Calculated properties

We ran DFT-PBEsol on Pt_3 cluster on the clean distorted cubic TaN(100) surface (most stable configuration found, no reaction with the surface) (remark: the same calculation in r2SCAN+rVV10 missed its lab check; a soft, vacancy-free slab, unlike the real crystal) and found that its energy per atom to break the cluster up completely into isolated adatoms on the surface is 0.54 eV and its E_form per atom (vs. bulk metal) is 0.71 eV.

When a 2-atom Co cluster on Ru(0001), with a full layer of H in fcc hollows (lowest-energy configuration found, surface reaction allowed) is calculated with r2SCAN+rVV10 (remark: this method missed its lab check; it reacts with the surface, and a lower structure may well be missing), the energy per atom to break the cluster up completely into isolated adatoms on the surface is 0.65 eV and the average binding energy per atom of the supported cluster, free-atom reference (positive = bound) is 3.81 eV.

We ran DFT-PBEsol on a cluster of 2 tungsten atoms on the (100) face of silicon (2×1 reconstruction), with one OH and one H coadsorbed on every dimer and all OH lined up on one side of the row (lowest-energy configuration found, surface reaction allowed) (remark: the same calculation in r2SCAN+rVV10 missed its lab check; an atom lies within the surface; it reacts with the surface, and a lower structure may well be missing) and found that its energy per atom to break the cluster up completely into isolated adatoms on the surface is 0.25 eV, its E_form per atom (vs. bulk metal) is 3.18 eV and its average binding energy per atom of the supported cluster, free-atom reference (positive = bound) is 5.96 eV.

When a 6-atom Pd cluster on monolayer h-BN (lowest form found, unreacted with the surface) is calculated with HSE06+D3(BJ)//r2SCAN+rVV10 (remark: the same calculation in r2SCAN+rVV10 missed its lab check), the energy per atom to break the cluster up completely into isolated adatoms on the surface is 0.89 eV, the average binding energy per atom of the supported cluster, free-atom reference (positive = bound) is 1.86 eV and the energy required to break up into separate 4- and 2-atom clusters on the surface is 1.92 eV.

When Ti2 cluster adsorbed on monolayer MoS2 (most stable configuration found, no reaction with the surface) is calculated with HSE06+D3(BJ)//r2SCAN+rVV10 (remark: the same calculation in r2SCAN+rVV10 missed its lab check; rests on an intact structure that is metastable against reacting with the surface), the energy per atom to break the cluster up completely into isolated adatoms on the surface is 0.44 eV, the energy to remove one atom from the cluster as an isolated adatom is 0.87 eV and the average binding energy per atom of the supported cluster, free-atom reference (positive = bound) is 2.85 eV.

We ran r2SCAN+rVV10 on a 5-atom cluster of copper on an α-cristobalite SiO2(101) slab terminated with 4.9 single silanols nm⁻² (most stable configuration found, no reaction with the surface) (remark: this method missed its lab check; may include a change of the surface itself; the flat form isn't level) and found that its energy per atom to break the cluster up completely into isolated adatoms on the surface is 1.51 eV, its energy to remove one atom from the cluster as an isolated adatom is 1.83 eV, its E_form per atom (vs. bulk metal) is 1.94 eV, its average binding energy per atom of the supported cluster, free-atom reference (positive = bound) is 2.19 eV and its energy required to break up into separate 3- and 2-atom clusters on the surface is 1.60 eV.

We ran r2SCAN+rVV10 on Sb_5 on TiN(111) with the next N plane completely substituted by NH groups (most stable configuration found, no reaction with the surface) (remark: this method missed its lab check; an idealized termination) and found that its energy per atom to break the cluster up completely into isolated adatoms on the surface is 2.01 eV, its energy to remove one atom from the cluster as an isolated adatom is 1.83 eV, its average binding energy per atom of the supported cluster, free-atom reference (positive = bound) is 2.38 eV and its energy required to break up into separate 3- and 2-atom clusters on the surface is 2.19 eV.

When a supported W_4 cluster on bare α-Al2O3(0001) (most stable configuration found, no reaction with the surface) is calculated with HSE06+D3(BJ)//r2SCAN+rVV10 (remark: the same calculation in r2SCAN+rVV10 missed its lab check; the program warned about an electronic state), the energy per atom to break the cluster up completely into isolated adatoms on the surface is 2.62 eV, the average binding energy per atom of the supported cluster, free-atom reference (positive = bound) is 4.82 eV and the energy required to break up into separate 2- and 2-atom clusters on the surface is 4.66 eV.

When Ta6 cluster adsorbed on monolayer WS2 (most stable configuration found, no reaction with the surface) is calculated with HSE06+D3(BJ)//r2SCAN+rVV10 (remark: the same calculation in r2SCAN+rVV10 missed its lab check; rests on an intact structure that is metastable against reacting with the surface), the energy per atom to break the cluster up completely into isolated adatoms on the surface is 3.20 eV and the average binding energy per atom of the supported cluster, free-atom reference (positive = bound) is 5.49 eV.

When Sn5 cluster adsorbed on monolayer WSe2 (most stable configuration found, no reaction with the surface) is calculated with DFT-PBEsol (remark: the same calculation in r2SCAN+rVV10 missed its lab check; a cluster changed between flat and heaped in this method), the energy per atom to break the cluster up completely into isolated adatoms on the surface is 1.82 eV, the energy to remove one atom from the cluster as an isolated adatom is 2.50 eV and the energy required to break up into separate 3- and 2-atom clusters on the surface is 3.08 eV.

When 5-atom Ir cluster on the Ta(110) surface (most stable configuration found, no reaction with the surface) is calculated with RPBE (remark: the same calculation in r2SCAN+rVV10 missed its lab check), the energy per atom to break the cluster up completely into isolated adatoms on the surface is -0.17 eV, the energy to remove one atom from the cluster as an isolated adatom is -0.16 eV, the E_form per atom (vs. bulk metal) is -0.91 eV and the average binding energy per atom of the supported cluster, free-atom reference (positive = bound) is 7.44 eV.

When a 3-atom Ru cluster on bare bixbyite In2O3(111) (lowest-energy configuration found, surface reaction allowed) is calculated with r2SCAN+rVV10 (remark: this method missed its lab check; it reacts with the surface, and a lower structure may well be missing), the energy per atom to break the cluster up completely into isolated adatoms on the surface is 0.92 eV, the E_form per atom (vs. bulk metal) is 2.10 eV and the average binding energy per atom of the supported cluster, free-atom reference (positive = bound) is 4.57 eV.

We ran DFT-PBEsol on a 3-atom Pt cluster on bare WC(0001), ending in W (lowest form found, unreacted with the surface) (remark: the same calculation in r2SCAN+rVV10 missed its lab check) and found that its energy per atom to break the cluster up completely into isolated adatoms on the surface is 0.10 eV, its energy to remove one atom from the cluster as an isolated adatom is 0.23 eV and its E_form per atom (vs. bulk metal) is -0.65 eV.

When a 3-atom Ir cluster on monolayer 1T-HfS2 (lowest form found, including any reaction with the surface) is calculated with rev-vdW-DF2 (remark: the same calculation in r2SCAN+rVV10 missed its lab check; it reacts with the surface, and a lower structure may well be missing), the energy per atom to break the cluster up completely into isolated adatoms on the surface is 1.19 eV, the E_form per atom (vs. bulk metal) is 1.27 eV and the average binding energy per atom of the supported cluster, free-atom reference (positive = bound) is 6.44 eV.

When Ag_2 on clean MgO(100) (most stable configuration found, no reaction with the surface) is calculated with r2SCAN+rVV10 (remark: this method missed its lab check), the energy per atom to break the cluster up completely into isolated adatoms on the surface is 0.70 eV, the energy to remove one atom from the cluster as an isolated adatom is 1.41 eV, the E_form per atom (vs. bulk metal) is 1.71 eV and the average binding energy per atom of the supported cluster, free-atom reference (positive = bound) is 1.46 eV.

When a 4-atom Ta cluster on Ir(111) (lowest form found, unreacted with the surface) is calculated with RPBE (remark: the same calculation in r2SCAN+rVV10 missed its lab check; rests on an intact structure that is metastable against reacting with the surface), the energy per atom to break the cluster up completely into isolated adatoms on the surface is -0.36 eV, the energy to remove one atom from the cluster as an isolated adatom is -0.35 eV, the E_form per atom (vs. bulk metal) is 0.39 eV, the average binding energy per atom of the supported cluster, free-atom reference (positive = bound) is 7.09 eV and the energy required to break up into separate 2- and 2-atom clusters on the surface is -0.39 eV.